According to HISS + one-dimensional multiphonon theory with HSE06 coupling, Ni on In's site in bixbyite In2O3 [Ia-3] (on the In site with 6 O neighbours at a mean 2.18 Å, net spin 1 μB at charge 0 and 2 μB at charge -1) (remark: such values missed their lab check badly, and real capture can be far faster) has a direct nonradiative multiphonon electron capture cross section at room temperature, initial charge state 0 of 1.8e-16 cm².

At the DD-r2SCAN + one-dimensional multiphonon theory with HSE06 coupling level, a hydrogen interstitial (H_i) in zincblende Si0.5Ge0.5 [F-43m, no. 216] (chemically ordered alloy, total spin moment of 1 μ_B in the 0 charge state and 0 μ_B in the -1 charge state) (remark: one charge is never the lowest (negative U); from an extrapolated curve; near or past the s-wave limit, so it only shows fast capture; depends on where the coupling is taken; such values missed their lab check badly, and real capture can be far faster) shows a hole capture cross section by direct multiphonon emission at room temperature for the defect in charge state -1 of 2.4e-13 cm².

At the HSE06 + one-dimensional multiphonon theory level, interstitial Nb in diamond cubic Si [Fd-3m] (net spin 3 μB at charge +2 and 2 μB at charge +1) (remark: such values missed their lab check badly, and real capture can be far faster) shows a hole capture cross section by direct multiphonon emission at room temperature for the defect in charge state +1 of 1.2e-17 cm², a hole capture cross section by direct multiphonon emission at 150 K for the defect in charge state +1 of 2.9e-18 cm², a hole capture cross section by direct multiphonon emission at 450 K for the defect in charge state +1 of 2.5e-17 cm², a hole trapping coefficient at room temperature via direct multiphonon emission, trap charge state +1 prior to capture of 1.9e-10 cm³/s and an apparent activation energy Eσ for hole capture at charge +1, from the cross-section near 300 K of 0.05 eV.

At the HISS + one-dimensional multiphonon theory with HSE06 coupling level, substitutional nickel on the gallium site (NiGa) in ZB gallium arsenide (total magnetic moment 2 μB for q = -1 and 1 μB for q = -2) (remark: other routes probably dominate; such values missed their lab check badly, and real capture can be far faster) shows a direct nonradiative multiphonon electron capture cross section at room temperature, initial charge state -1 of 1.5e-20 cm².

According to r2SCAN + one-dimensional multiphonon theory with HSE06 coupling, substitutional cadmium on the aluminum site (CdAl) in w-aluminum nitride (total magnetic moment 1 μB for q = 0 and 0 μB for q = -1) (remark: from an extrapolated curve; near or past the s-wave limit, so it only shows fast capture; such values missed their lab check badly, and real capture can be far faster) has a hole capture cross section by direct multiphonon emission at room temperature for the defect in charge state -1 of 2.8e-13 cm².

According to HISS + one-dimensional multiphonon theory with HSE06 coupling, a phosphorus vacancy (VP) in zincblende indium phosphide [F-43m, no. 216] (total magnetic moment 1 μB for q = 0 and 0 μB for q = -1) (remark: one charge is never the lowest (negative U); other routes probably dominate; such values missed their lab check badly, and real capture can be far faster) has a direct nonradiative multiphonon electron capture cross section at room temperature, initial charge state 0 of 3.2e-17 cm².

According to r2SCAN + one-dimensional multiphonon theory with HSE06 coupling, a gold interstitial (Au_i) in β-silicon nitride (total magnetic moment 0 μB for q = +1 and 1 μB for q = 0) (remark: other routes probably dominate; such values missed their lab check badly, and real capture can be far faster) has a direct nonradiative multiphonon electron capture cross section at room temperature, initial charge state +1 of 1.8e-19 cm² and a hole capture cross section by direct multiphonon emission at room temperature for the defect in charge state 0 of 1.3e-19 cm².

According to HSE06 + one-dimensional multiphonon theory, Ir on Ga's site in wurtzite GaN [P63mc] (net spin 0 μB at charge +2 and 1 μB at charge +1) (remark: from an extrapolated curve; other routes probably dominate; such values missed their lab check badly, and real capture can be far faster) has a direct nonradiative multiphonon electron capture cross section at room temperature, initial charge state +2 of 3.8e-20 cm², a direct nonradiative multiphonon electron capture cross section at T = 150 K, initial charge state +2 of 1.4e-20 cm², a direct nonradiative multiphonon electron capture cross section at T = 450 K, initial charge state +2 of 1.5e-19 cm², a nonradiative electron capture coefficient at room temperature, direct multiphonon emission, for a center initially in charge state +2 of 9.8e-13 cm³/s and an Ea of the electron capture cross section around 300 K, defect initially in charge state +2 of 0.07 eV.

At the HSE06 + one-dimensional multiphonon theory level, Ti on Si's site in 4H-SiC [P63mc] (on the quasi-cubic site of Si, net spin 0 μB at charge 0 and 1 μB at charge -1) (remark: such values missed their lab check badly, and real capture can be far faster) shows a direct nonradiative multiphonon electron capture cross section at room temperature, initial charge state 0 of 2.4e-17 cm², a direct nonradiative multiphonon electron capture cross section at T = 150 K, initial charge state 0 of 3.4e-17 cm², a direct nonradiative multiphonon electron capture cross section at T = 450 K, initial charge state 0 of 2e-17 cm², a nonradiative electron capture coefficient at room temperature, direct multiphonon emission, for a center initially in charge state 0 of 4.8e-10 cm³/s and an Ea of the electron capture cross section around 300 K, defect initially in charge state 0 of -0.01 eV.

At the HISS + one-dimensional multiphonon theory with HSE06 coupling level, an oxygen vacancy (VO) in alpha-quartz silica [P3221, no. 154] (spin magnetic moments of 1 and 0 μB in charge states +1 and 0, respectively, metastable in charge state 0) (remark: one charge is never the lowest (negative U); other routes probably dominate; such values missed their lab check badly, and real capture can be far faster) shows a direct nonradiative multiphonon electron capture cross section at room temperature, initial charge state +1 of 5.8e-16 cm².

At the HISS + one-dimensional multiphonon theory with HSE06 coupling level, the fluorine–hydrogen complex (F_i–H_i) in IGZO (InGaZnO4) [P2/m, no. 10] (cation-ordered cell, M = 2 μB at charge +2, M = 1 μB at charge +1) (remark: the same atoms are lower as another defect; such values missed their lab check badly, and real capture can be far faster) shows a hole capture cross section by direct multiphonon emission at room temperature for the defect in charge state +1 of 3.6e-20 cm².

At the r2SCAN + one-dimensional multiphonon theory with HSE06 coupling level, the zirconium–hydrogen complex (Zr_Hf–H_i) in baddeleyite-type hafnium oxide (total magnetic moment 0 μB for q = +1 and 1 μB for q = 0) (remark: one charge is never the lowest (negative U); from an extrapolated curve; near or past the s-wave limit, so it only shows fast capture; such values missed their lab check badly, and real capture can be far faster) shows a direct nonradiative multiphonon electron capture cross section at room temperature, initial charge state +1 of 1.4e-13 cm².